Relaxed structures from a DFT study of an Al vacancy near the interface of Si3N4 on the polar faces of Al0.25Ga0.75N

They can include metastable forms and reference structures, such as a clean host or a free molecule. Learned potentials proposed many of the starting structures, and made any amorphous part.

A periodic cell (Al19Ga55H21N146Si50, charge -2, net moment 1 μB), relaxed in r2SCAN:
291
Lattice="11.4786 0 0 -0.4415 11.4701 0 -0.3003 -0.2072 23.7841" pbc="T T T"
N 10.194 1.206 0.458
N 0.039 6.635 0.523
N 9.17 4.414 0.668
N 6.985 1.986 0.754
N 3.829 2.72 0.821
N 0.746 3.527 0.824
N 6.09 5.03 0.753
N 2.124 8.906 0.811
N 10.556 9.687 0.792
N 4.3 11.084 0.765
N 1.632 0.427 0.896
N 3.101 5.808 0.884
N 8.305 7.376 0.9
N 5.237 8.052 0.887
N 7.466 10.436 0.979
Ga 8.731 2.504 1.242
Al 0.405 1.682 1.344
Ga 10.141 7.867 1.328
Al 9.248 10.974 1.303
Ga 6.53 0.287 1.426
Ga 3.351 0.897 1.436
Ga 5.686 3.19 1.395
Ga 2.58 4.11 1.444
Ga 10.949 4.878 1.395
Ga 7.832 5.581 1.44
Al 4.755 6.274 1.423
Ga 1.796 7.054 1.356
Al 0.837 10.199 1.387
Ga 6.985 8.644 1.513
Ga 3.891 9.342 1.502
N 0.353 1.765 3.25
N 8.785 2.527 3.237
N 9.226 10.951 3.21
N 5.658 3.328 3.342
N 10.957 4.855 3.298
N 4.812 6.33 3.334
N 1.733 7.107 3.323
N 10.103 7.853 3.277
N 0.853 10.095 3.278
N 6.522 0.215 3.35
N 3.482 0.961 3.36
N 2.57 4.067 3.381
N 7.818 5.56 3.357
N 6.948 8.628 3.413
N 3.886 9.33 3.413
Ga 1.683 0.449 3.913
Ga 10.095 1.252 3.932
Ga 6.989 2.015 3.935
Ga 9.196 4.299 3.947
Al 3.031 5.841 3.914
Ga 10.555 9.665 3.926
Ga 3.893 2.754 3.985
Ga 0.801 3.527 3.957
Al 6.076 5.068 3.964
Ga -0.026 6.623 3.989
Ga 8.328 7.362 3.968
Al 5.201 8.096 3.966
Al 2.121 8.862 4.02
Ga 7.448 10.45 3.952
Ga 4.333 11.14 4.101
N 6.103 5.042 5.847
N 2.98 5.853 5.829
N 5.385 7.953 5.808
N 1.935 8.789 5.819
N 1.682 0.482 5.87
N 10.097 1.251 5.883
N 7.023 2.004 5.891
N 3.875 2.799 5.917
N 0.763 3.554 5.91
N 9.245 4.319 5.892
N -0.062 6.532 5.928
N 8.348 7.375 5.9
N 10.499 9.682 5.865
N 7.425 10.484 5.898
N 4.426 11.34 5.952
Al 6.546 0.248 6.507
Ga 3.461 0.963 6.528
Ga 0.39 1.743 6.549
Ga 8.77 2.525 6.509
Ga 5.66 3.254 6.519
Ga 2.555 4.073 6.516
Al 10.97 4.806 6.517
Ga 7.864 5.579 6.488
Ga 4.739 6.3 6.519
Al 1.7 7.121 6.465
Ga 10.134 7.894 6.512
Ga 7.005 8.689 6.503
Ga 0.856 10.142 6.506
Ga 9.205 10.939 6.532
N 6.57 0.244 8.413
N 10.985 4.799 8.417
N 7.826 5.571 8.429
N 1.711 7.08 8.36
N 6.966 8.642 8.432
N 3.401 1.044 8.498
N 0.415 1.718 8.527
N 8.764 2.522 8.454
N 5.632 3.292 8.484
N 2.605 4.031 8.482
N 4.824 6.306 8.462
N 10.114 7.926 8.464
N 0.823 10.229 8.491
N 9.207 10.934 8.49
N 3.931 9.332 8.925
Ga 9.198 4.328 9.029
Al 6.107 5.038 9.047
Ga -0.04 6.611 9.025
Ga 8.326 7.378 9.015
Al 5.261 8.066 9.006
Ga 2.094 8.862 9.012
Ga 4.319 11.197 8.952
Ga 10.089 1.25 9.104
Ga 6.987 2.012 9.088
Al 3.892 2.778 9.089
Ga 0.841 3.532 9.127
Ga 3.017 5.839 9.094
Ga 7.424 10.424 9.08
Al 1.724 0.469 9.156
Ga 10.56 9.714 9.176
N 6.135 5.011 10.94
N 8.358 7.396 10.928
N 5.283 8.038 10.914
Al 3.911 9.331 10.939
N 4.284 11.183 10.945
N 3.902 2.803 10.998
N 9.198 4.325 10.955
N 2.972 5.869 11.045
N -0.012 6.651 10.952
N 2.108 8.817 11.039
N 7.431 10.417 11.044
N 1.703 0.477 11.103
N 10.075 1.309 11.054
N 7.052 1.997 11.064
N 0.821 3.511 11.132
N 10.561 9.774 11.209
Ga 10.971 4.883 11.523
Ga 6.465 0.177 11.579
Al 0.36 1.721 11.649
Al 8.791 2.59 11.575
Ga 5.679 3.246 11.62
Ga 7.862 5.636 11.577
Ga 4.792 6.295 11.584
Ga 10.11 7.918 11.601
Ga 6.983 8.604 11.588
Ga 3.501 1.002 11.69
Al 1.68 7.107 11.681
Ga 9.132 11.032 11.74
Ga 2.607 4.088 11.775
Ga 0.968 10.124 11.869
H 0.229 1.53 13.228
H 3.846 1.181 13.304
N 6.091 -0.026 13.407
N 8.941 2.945 13.388
N 10.795 5.204 13.455
N 8.084 5.775 13.496
N 5.05 6.075 13.469
N 9.995 7.824 13.5
N 6.977 8.283 13.476
N 1.396 7.151 13.56
N 4.052 8.581 13.629
N 5.574 3.134 13.72
N 2.954 4.268 13.66
H 4.253 9.586 13.711
N 9.012 -0.004 13.803
N 1.591 9.828 13.826
H 6.546 3.373 13.949
H -0.011 4.54 13.865
Si 9.15 4.567 13.929
Si 8.395 7.419 14.006
Si -0.207 6.849 14.113
Si 5.468 7.612 14.058
Si 4.565 4.639 14.208
H 0.437 2.65 14.285
Si 2.425 8.338 14.309
H 9.311 10.968 14.345
Si 5.55 1.312 14.395
Si 6.942 11.173 14.477
Si 8.814 1.714 14.56
N 0.547 3.38 15.005
N 7.231 1.375 15.126
Si 2.17 3.891 15.116
Si 0.9 10.591 15.109
N 1.514 0.799 15.373
N 10.669 10.637 15.535
N 9.199 4.32 15.601
N 3.359 2.726 15.71
N 8.47 7.856 15.719
N 4.641 0.448 15.767
N 10.08 1.829 15.767
N 5.7 7.619 15.784
N 6.584 10.167 15.79
N 4.706 4.819 15.947
N -0.384 6.788 15.872
Si 10.609 3.45 16.02
N 2.784 8.019 16.045
Si -0.111 0.801 16.124
Si 3.014 1.163 16.139
H 9.052 5.12 16.201
N 1.948 5.238 16.252
Si 7.031 8.576 16.293
Si 9.808 7.583 16.748
Si 4.368 7.918 16.749
Si 4.531 3.331 16.834
N 1.287 10.031 16.763
Si 5.256 10.85 16.763
H 6.4 2.039 16.898
Si 0.499 5.747 17
Si 3.445 5.386 17.051
Si -0.364 10.198 17.154
Si 2.503 9.147 17.447
N 4.242 9.565 17.392
N 11.066 4.202 17.464
N 5.692 2.352 17.572
H 6.81 6.042 17.686
N 2.588 1.342 17.79
N 10.305 8.913 17.798
N -0.155 0.315 17.859
N 9.398 6.432 17.943
N 6.854 0.114 18.026
N 4.059 6.686 17.959
N 7.091 8.761 18.01
N 3.491 3.995 18.055
H 2.034 0.605 18.196
N 0.605 6.736 18.444
H 8.75 2.13 18.475
Si 7.925 5.989 18.643
Si 7.37 10.354 18.729
Si 2.662 2.726 18.787
Si 10.056 3.881 18.899
Si 5.919 1.269 18.997
N 9.632 2.2 18.978
N 8.348 4.423 19.188
Si 10.566 6.506 19.224
N 2.102 8.84 19.194
Si 10.356 0.681 19.274
N 8.974 10.666 19.362
Si 10.109 9.293 19.496
Si 6.498 8.123 19.568
Si 4.272 6.271 19.672
N 4.973 -0.062 19.803
N 1.283 3.022 19.811
Si 1.603 7.26 19.794
N 10.921 4.97 19.928
N 3.793 2.305 19.985
N 5.424 4.898 20.012
N 2.562 5.852 20.131
N 7.495 6.857 20.098
N 4.892 7.919 20.127
N 6.391 2.473 20.219
N 9.899 7.767 20.169
N 6.633 9.753 20.168
Si 7.105 4.04 20.286
N 2.136 0.314 20.362
Si 1.715 10.058 20.433
Si 1.117 4.647 20.463
N -0.032 9.885 20.456
Si 3.769 0.741 20.646
Si 4.888 3.367 20.603
Si 4.778 9.738 20.652
Si 1.121 1.594 20.903
N 10.981 0.934 20.993
H -0.391 10.702 20.968
Si 8.692 7.37 21.316
N 0.703 7.364 21.411
H 0.165 8.23 21.371
N 3.136 9.877 21.525
Si 7.257 10.094 21.765
N 8.362 0.284 22.006
N 7.346 4.316 22.023
N 0.766 4.828 22.173
N 9.542 6.027 22.204
N 8.204 8.747 22.161
N 4.069 0.943 22.321
N 4.507 3.646 22.258
N 5.526 10.15 22.252
H 7.563 0.82 22.369
Si 9.802 1.257 22.375
N 1.665 2.302 22.382
N 10.103 3.037 22.365
H 5.475 6.136 22.377
Si -0.167 6.242 22.5
Si 8.954 4.404 22.683
Si 5.764 4.748 22.79
Si 4.046 10.83 22.809
Si 3.42 2.414 22.891
Si 0.366 3.351 22.891
H 1.913 8.68 23.576
H 10.193 9.451 23.553
H 7.953 7.319 23.673
H 4.954 7.912 23.651
H 6.96 10.146 23.779

A periodic cell (Al19Ga55H21N146Si50, charge +2, net moment 1 μB), relaxed in r2SCAN:
291
Lattice="11.4786 0 0 -0.4415 11.4701 0 -0.3003 -0.2072 23.7841" pbc="T T T"
H 7.258 10.318 0.062
N 10.201 1.216 0.485
N 0.049 6.661 0.556
N 9.177 4.435 0.686
N 6.995 2.009 0.824
N 3.833 2.743 0.835
N 0.748 3.541 0.842
N 6.084 5.071 0.771
N 4.313 11.115 0.783
N 8.294 7.415 0.947
N 2.146 8.931 0.889
N 10.579 9.704 0.854
N 1.647 0.431 1.013
N 3.099 5.84 1.019
N 5.234 8.089 0.961
N 7.461 10.441 1.048
Ga 8.759 2.522 1.227
Ga 10.138 7.879 1.332
Al 9.253 10.989 1.313
Ga 6.527 0.307 1.435
Ga 3.381 0.924 1.438
Al 0.404 1.701 1.354
Ga 5.687 3.231 1.381
Ga 2.57 4.113 1.446
Ga 10.956 4.9 1.393
Ga 7.837 5.602 1.432
Ga 1.788 7.087 1.393
Al 4.769 6.312 1.469
Ga 3.914 9.401 1.537
Al 0.854 10.2 1.455
Ga 6.973 8.656 1.596
N 8.814 2.549 3.248
N 9.24 10.949 3.247
N 0.362 1.775 3.277
N 5.667 3.377 3.349
N 10.978 4.881 3.313
N 10.098 7.869 3.31
N 6.529 0.252 3.409
N 3.509 1 3.391
N 2.57 4.08 3.399
N 7.83 5.583 3.368
N 4.819 6.396 3.422
N 1.754 7.168 3.432
N 0.899 10.079 3.393
N 6.906 8.639 3.534
N 3.918 9.436 3.483
Ga 1.701 0.477 3.889
Ga 10.105 1.264 3.933
Ga 7.018 2.076 3.889
Ga 9.213 4.322 3.935
Al 3.037 5.84 3.911
Ga 10.565 9.664 3.937
Ga 3.912 2.804 3.964
Ga 0.804 3.539 3.954
Al 6.095 5.105 3.965
Ga -0.03 6.64 3.99
Ga 8.325 7.369 3.982
Al 5.146 8.153 4.049
Al 2.218 8.893 4.023
Ga 7.462 10.47 3.955
Ga 4.357 11.259 4.184
N 2.986 5.796 5.849
N 1.756 0.455 5.876
N 10.118 1.228 5.89
N 7.026 2.024 5.873
N 3.92 2.778 5.909
N 0.771 3.539 5.913
N 9.26 4.335 5.892
N 6.111 5.09 5.853
N -0.024 6.583 5.949
N 8.29 7.404 5.928
N 10.606 9.649 5.898
N 7.42 10.48 5.915
N 4.893 8.223 6.037
N 2.456 8.791 6.051
Ga 3.563 0.946 6.449
Al 6.622 0.305 6.478
Ga 0.412 1.735 6.55
Ga 8.802 2.529 6.503
Ga 5.685 3.285 6.516
Ga 2.558 4.006 6.523
Al 10.987 4.803 6.521
Ga 7.879 5.577 6.504
Ga 4.719 6.227 6.549
Al 1.73 6.996 6.531
Ga 10.11 7.886 6.546
Ga 6.969 8.712 6.541
Ga 9.251 10.926 6.544
Ga 0.885 10.194 6.589
N 3.787 8.92 6.668
N 3.878 9.144 8.074
N 6.529 0.19 8.357
N 3.44 0.962 8.437
N 8.762 2.483 8.441
N 10.989 4.765 8.411
N 7.826 5.539 8.431
N 1.714 7.034 8.392
N 6.937 8.613 8.444
N 0.425 1.674 8.511
N 5.638 3.263 8.468
N 2.607 3.967 8.477
N 4.817 6.254 8.473
N 10.105 7.897 8.477
N 0.855 10.164 8.519
N 9.213 10.897 8.483
Ga 9.2 4.293 9.035
Ga -0.065 6.564 9.043
Ga 8.321 7.335 9.022
Al 5.248 8.004 8.982
Ga 4.321 11.15 8.973
Al 1.728 0.436 9.144
Ga 10.094 1.221 9.111
Ga 6.987 1.993 9.078
Al 3.908 2.73 9.077
Ga 0.836 3.49 9.141
Al 6.12 4.994 9.062
Ga 3.01 5.757 9.119
Ga 2.091 8.791 9.091
Ga 7.433 10.398 9.081
Ga 10.548 9.676 9.207
N 9.189 4.295 10.948
N 6.124 4.974 10.943
N 8.334 7.363 10.917
N 5.19 8.068 10.851
N 4.269 10.984 10.897
N 1.684 0.425 11.048
N 10.066 1.275 11.044
N 7.033 1.953 11.035
N 3.902 2.725 10.971
N 2.96 5.806 11.041
N -0.025 6.618 10.951
N 2.186 8.777 11.033
N 7.427 10.394 11.024
N 0.813 3.468 11.128
N 10.556 9.735 11.202
Ga 10.962 4.84 11.544
Ga 6.972 8.578 11.547
Ga 6.458 0.143 11.568
Al 0.353 1.676 11.647
Al 8.784 2.56 11.578
Ga 5.661 3.198 11.633
Ga 7.856 5.6 11.594
Ga 4.777 6.245 11.556
Ga 10.092 7.88 11.61
Al 3.926 9.233 11.589
Ga 3.465 0.928 11.667
Al 1.664 7.039 11.678
Ga 2.6 4.017 11.792
Ga 9.127 11.011 11.772
Ga 0.942 10.1 11.866
H 3.66 1.022 13.229
H 0.245 1.45 13.219
N 6.081 0.007 13.394
N 8.935 2.933 13.378
N 5.002 6.102 13.443
N 6.968 8.272 13.427
N 10.787 5.188 13.456
N 8.067 5.759 13.498
N 1.386 7.147 13.535
N 9.984 7.807 13.492
N 4.053 8.685 13.525
N 5.57 3.124 13.712
N 2.949 4.263 13.651
N 9.023 -0.027 13.784
N 1.567 9.825 13.79
H 6.544 3.377 13.923
H -0.026 4.522 13.887
Si 9.139 4.553 13.941
H 4.254 9.619 13.922
Si 8.386 7.408 14.007
Si 5.483 7.61 14.04
Si -0.221 6.832 14.12
Si 4.55 4.648 14.211
H 0.445 2.637 14.304
Si 2.377 8.336 14.309
H 9.32 10.951 14.348
Si 5.622 1.337 14.458
Si 6.952 11.161 14.463
Si 8.844 1.707 14.56
N 0.546 3.384 15.001
N 7.266 1.362 15.128
Si 2.169 3.893 15.123
Si 0.892 10.601 15.094
N 1.528 0.802 15.368
N 10.667 10.646 15.517
N 9.192 4.306 15.606
N 3.372 2.737 15.703
N 5.684 7.654 15.746
N 8.456 7.853 15.708
N 4.662 0.466 15.758
N 10.095 1.828 15.758
N 6.582 10.17 15.776
N 4.708 4.835 15.937
N -0.389 6.789 15.866
Si 10.612 3.451 16.034
N 2.807 8.046 15.989
Si -0.099 0.803 16.13
Si 3.022 1.177 16.141
H 9.024 5.098 16.213
N 1.947 5.254 16.239
Si 7.03 8.586 16.299
Si 9.799 7.582 16.748
Si 4.366 7.93 16.742
N 1.278 10.012 16.731
Si 4.539 3.346 16.84
Si 5.269 10.864 16.776
H 6.433 2.073 16.937
Si 3.44 5.396 17.05
Si 0.497 5.751 17.006
Si -0.372 10.193 17.14
Si 2.505 9.169 17.448
N 4.239 9.578 17.376
N 11.072 4.21 17.47
N 5.698 2.369 17.584
H 6.805 6.05 17.705
N 2.595 1.353 17.79
N 10.292 8.916 17.788
N -0.146 0.311 17.852
N 9.394 6.434 17.943
N 4.049 6.706 17.947
N 6.849 0.121 18.03
N 7.077 8.77 18.01
N 3.492 4.007 18.051
H 2.031 0.619 18.193
N 0.604 6.751 18.441
H 8.745 2.143 18.504
Si 7.926 5.996 18.657
Si 7.37 10.363 18.739
Si 2.668 2.737 18.794
Si 10.062 3.89 18.913
Si 5.918 1.28 19.015
N 9.644 2.208 18.976
N 8.355 4.433 19.206
Si 10.564 6.517 19.227
N 2.106 8.858 19.187
Si 10.361 0.685 19.268
N 8.977 10.674 19.361
Si 10.11 9.3 19.493
Si 6.499 8.129 19.577
Si 4.27 6.286 19.674
N 4.981 -0.057 19.822
N 1.296 3.035 19.828
Si 1.605 7.276 19.791
N 10.929 4.984 19.939
N 3.806 2.313 19.988
N 5.423 4.914 20.025
N 2.562 5.867 20.13
N 7.499 6.87 20.112
N 4.889 7.931 20.126
N 6.398 2.484 20.24
N 9.899 7.778 20.175
N 6.642 9.757 20.183
Si 7.109 4.053 20.299
N 2.141 0.327 20.371
N -0.029 9.896 20.449
Si 1.716 10.072 20.435
Si 1.127 4.664 20.47
Si 4.892 3.381 20.614
Si 3.773 0.752 20.654
Si 4.782 9.739 20.664
Si 1.124 1.604 20.91
N 10.984 0.945 20.998
H -0.392 10.706 20.967
Si 8.695 7.386 21.331
N 0.709 7.384 21.42
H 0.165 8.247 21.374
N 3.137 9.886 21.54
Si 7.261 10.097 21.783
N 8.367 0.288 22.026
N 7.343 4.341 22.044
N 0.78 4.843 22.193
N 9.552 6.047 22.233
N 8.206 8.751 22.203
H 7.554 0.847 22.311
N 4.07 0.956 22.338
N 4.505 3.668 22.275
N 5.533 10.15 22.279
Si 9.805 1.269 22.359
N 1.659 2.3 22.407
N 10.101 3.049 22.386
H 5.46 6.177 22.395
Si -0.156 6.26 22.498
Si 8.956 4.425 22.687
Si 5.757 4.785 22.788
Si 4.052 10.841 22.807
Si 3.42 2.43 22.892
Si 0.364 3.363 22.895
H 10.259 9.481 23.611
H 7.928 7.409 23.721
H 4.968 7.961 23.724
H 1.931 8.715 23.65

A periodic cell (Al19Ga55H21N146Si50, charge +3), relaxed in r2SCAN:
291
Lattice="11.4786 0 0 -0.4415 11.4701 0 -0.3003 -0.2072 23.7841" pbc="T T T"
H 7.397 10.206 0.04
N 10.199 1.207 0.485
N 0.043 6.643 0.557
N 9.179 4.423 0.686
N 7.004 2.01 0.821
N 3.83 2.735 0.829
N 0.746 3.532 0.842
N 6.088 5.047 0.772
N 2.12 8.899 0.829
N 10.579 9.685 0.841
N 4.313 11.093 0.784
N 8.298 7.39 0.941
N 5.259 8.042 0.91
N 1.629 0.418 1.01
N 3.099 5.823 1.026
N 7.493 10.406 1.029
Ga 8.774 2.517 1.215
Ga 6.581 0.281 1.316
Al 0.393 1.699 1.346
Ga 10.138 7.86 1.327
Al 9.274 10.978 1.313
Ga 3.356 0.927 1.365
Ga 5.684 3.219 1.373
Ga 2.563 4.101 1.445
Ga 10.954 4.891 1.391
Ga 7.838 5.582 1.435
Ga 1.775 7.061 1.385
Ga 3.901 9.309 1.406
Al 0.85 10.177 1.429
Al 4.775 6.28 1.463
Ga 6.98 8.627 1.584
N 8.809 2.537 3.247
N 9.254 10.941 3.245
N 0.36 1.768 3.276
N 10.979 4.868 3.314
N 10.1 7.855 3.305
N 6.566 0.226 3.37
N 3.495 0.979 3.391
N 5.665 3.352 3.353
N 2.575 4.058 3.405
N 7.827 5.567 3.37
N 4.827 6.375 3.412
N 1.751 7.151 3.415
N 3.908 9.349 3.38
N 0.903 10.068 3.366
N 6.915 8.627 3.513
Ga 4.364 11.157 3.653
Ga 1.675 0.455 3.869
Ga 10.101 1.256 3.928
Ga 7.019 2.062 3.872
Ga 9.214 4.315 3.932
Al 3.041 5.833 3.901
Ga 10.574 9.643 3.929
Ga 7.493 10.436 3.945
Ga 3.916 2.79 3.959
Ga 0.802 3.533 3.956
Al 6.094 5.09 3.974
Ga -0.027 6.629 3.994
Ga 8.33 7.352 3.983
Al 5.168 8.123 4.049
Al 2.202 8.873 4.021
N 2.992 5.813 5.84
N 1.692 0.451 5.867
N 10.088 1.223 5.888
N 7.014 2.016 5.865
N 3.92 2.766 5.909
N 0.771 3.54 5.919
N 9.264 4.345 5.89
N 6.096 5.083 5.862
N -0.007 6.589 5.949
N 8.29 7.401 5.923
N 10.632 9.633 5.888
N 7.476 10.455 5.902
N 4.948 8.239 6.01
N 2.422 8.825 6.011
Ga 8.817 2.569 6.511
Ga 5.686 3.293 6.546
Ga 2.543 4.073 6.535
Al 10.994 4.823 6.528
Ga 7.869 5.583 6.508
Al 1.758 7.047 6.528
Ga 10.112 7.875 6.548
Ga 6.935 8.69 6.534
Al 6.96 0.356 6.621
Ga 0.34 1.756 6.567
Ga 4.721 6.296 6.551
N 3.875 9.225 6.569
Ga 0.924 10.14 6.586
Ga 9.315 10.893 6.553
Ga 3.203 1.213 6.652
N 3.906 9.229 8.12
N 6.543 0.201 8.387
N 8.755 2.485 8.441
N 10.992 4.769 8.414
N 7.825 5.54 8.432
N 1.722 7.045 8.391
N 6.937 8.615 8.443
N 3.423 0.981 8.502
N 0.42 1.677 8.519
N 5.634 3.269 8.484
N 2.61 3.97 8.481
N 4.817 6.267 8.478
N 10.106 7.898 8.476
N 0.863 10.167 8.521
N 9.22 10.896 8.487
Ga 9.202 4.304 9.046
Ga -0.053 6.574 9.048
Ga 8.319 7.339 9.027
Al 5.229 8.028 8.98
Ga 4.311 11.079 8.954
Ga 10.085 1.221 9.131
Ga 6.982 2.015 9.123
Al 3.915 2.762 9.136
Al 6.116 5.013 9.073
Ga 3.014 5.775 9.127
Ga 2.13 8.801 9.087
Ga 7.45 10.372 9.115
Al 1.695 0.422 9.196
Ga 0.834 3.499 9.159
Ga 10.561 9.669 9.219
N 8.334 7.367 10.919
N 5.189 8.077 10.855
N 4.267 10.999 10.893
N 3.904 2.738 11.006
N 9.19 4.297 10.953
N 6.124 4.98 10.95
N 2.959 5.812 11.046
N -0.024 6.623 10.953
N 2.188 8.785 11.037
N 7.429 10.397 11.04
N 1.676 0.43 11.079
N 10.062 1.278 11.055
N 7.033 1.963 11.057
N 0.813 3.473 11.138
N 10.557 9.738 11.208
Ga 6.451 0.146 11.575
Al 8.786 2.567 11.596
Ga 10.961 4.849 11.555
Ga 7.855 5.606 11.603
Ga 4.776 6.255 11.563
Ga 10.091 7.882 11.617
Ga 6.969 8.576 11.558
Al 3.926 9.243 11.598
Ga 3.469 0.93 11.684
Al 0.347 1.685 11.673
Ga 5.665 3.213 11.667
Al 1.665 7.048 11.683
Ga 2.595 4.031 11.814
Ga 9.129 11.012 11.795
Ga 0.943 10.093 11.885
H 3.658 1.021 13.244
H 0.225 1.46 13.24
N 6.081 0.011 13.4
N 8.936 2.937 13.39
N 5.001 6.107 13.449
N 6.968 8.275 13.434
N 10.787 5.192 13.464
N 8.067 5.763 13.503
N 1.385 7.151 13.54
N 9.984 7.811 13.497
N 4.053 8.69 13.533
N 5.571 3.131 13.729
N 2.946 4.272 13.665
N 9.025 -0.025 13.792
N 1.567 9.827 13.797
H 6.543 3.386 13.949
H -0.026 4.526 13.897
H 4.253 9.623 13.933
Si 9.139 4.558 13.953
Si 8.386 7.411 14.013
Si 5.481 7.615 14.047
Si -0.22 6.837 14.127
Si 4.547 4.657 14.224
H 0.442 2.641 14.316
Si 2.377 8.338 14.316
H 9.322 10.954 14.361
Si 5.623 1.339 14.468
Si 6.952 11.162 14.469
Si 8.844 1.711 14.571
N 0.544 3.389 15.011
N 7.266 1.363 15.136
Si 2.166 3.896 15.136
Si 0.892 10.606 15.1
N 1.528 0.806 15.372
N 10.666 10.65 15.52
N 9.19 4.311 15.616
N 3.372 2.741 15.712
N 8.456 7.856 15.712
N 4.66 0.468 15.763
N 10.094 1.832 15.768
N 5.682 7.654 15.752
N 6.58 10.17 15.779
N 4.707 4.841 15.948
N -0.39 6.791 15.872
Si 10.609 3.455 16.043
N 2.806 8.048 15.996
Si -0.099 0.807 16.135
Si 3.021 1.18 16.147
H 9.021 5.102 16.225
N 1.945 5.256 16.251
Si 7.029 8.586 16.301
Si 4.365 7.931 16.748
N 1.277 10.016 16.735
Si 4.538 3.35 16.848
Si 9.797 7.585 16.753
Si 5.266 10.863 16.777
H 6.431 2.076 16.939
Si 0.494 5.754 17.014
Si 3.438 5.399 17.059
Si -0.373 10.195 17.143
Si 2.503 9.171 17.45
N 4.239 9.579 17.383
N 11.069 4.213 17.479
N 5.698 2.372 17.589
H 6.798 6.053 17.712
N 2.596 1.354 17.797
N 10.291 8.918 17.792
N -0.146 0.313 17.857
N 9.39 6.438 17.949
N 6.85 0.121 18.029
N 4.047 6.709 17.955
N 7.076 8.769 18.012
N 3.492 4.01 18.062
H 2.029 0.62 18.196
N 0.599 6.752 18.449
H 8.749 2.145 18.489
Si 7.921 5.999 18.661
Si 7.37 10.363 18.735
Si 2.661 2.741 18.796
Si 10.059 3.892 18.918
Si 5.924 1.278 19.011
N 9.638 2.21 18.982
N 8.352 4.435 19.209
Si 10.558 6.52 19.231
N 2.104 8.859 19.19
Si 10.356 0.686 19.265
N 8.974 10.675 19.362
Si 10.107 9.302 19.494
Si 6.495 8.13 19.576
Si 4.266 6.289 19.678
N 4.978 -0.051 19.823
N 1.283 3.036 19.827
Si 1.602 7.278 19.794
N 10.921 4.988 19.949
N 3.783 2.324 20.009
N 5.422 4.918 20.035
N 2.558 5.869 20.137
N 7.494 6.873 20.118
N 4.886 7.934 20.131
N 6.389 2.483 20.242
N 9.896 7.781 20.183
N 6.634 9.762 20.178
Si 7.105 4.051 20.297
N 2.137 0.326 20.373
Si 1.708 10.072 20.432
Si 1.122 4.667 20.468
N -0.034 9.896 20.454
Si 4.887 3.384 20.611
Si 3.767 0.756 20.651
Si 4.777 9.74 20.654
Si 1.12 1.606 20.904
N 10.981 0.946 20.997
H -0.396 10.707 20.971
Si 8.688 7.394 21.332
N 0.705 7.387 21.43
H 0.158 8.248 21.379
N 3.131 9.882 21.538
Si 7.253 10.109 21.771
N 8.359 0.299 22.012
N 7.344 4.332 22.045
H 7.54 0.882 22.214
N 0.777 4.842 22.196
N 9.544 6.05 22.239
N 8.198 8.764 22.207
N 4.06 0.953 22.344
Si 9.802 1.27 22.341
N 4.507 3.666 22.278
N 5.529 10.157 22.276
N 1.656 2.298 22.407
N 10.1 3.047 22.389
H 5.47 6.173 22.406
Si -0.163 6.257 22.492
Si 8.955 4.425 22.683
Si 5.763 4.777 22.784
Si 4.044 10.835 22.787
Si 3.414 2.436 22.876
Si 0.362 3.362 22.891
H 1.858 8.658 23.587
H 10.242 9.459 23.598
H 7.932 7.372 23.715
H 5.028 7.877 23.672
